Calculated properties

With DFT (PBEsol), we obtain for Al₃Au₅ [Cmmm] a volume of 16.2 Å³/atom.